| formula | symmetry | functional | resistivity at 300 K [μΩ cm] |
|---|---|---|---|
| ReRh2 | Immm | PBEsol | 13.3 |
| Zr6PdSb | Pm-3 | PBEsol | 55.1 |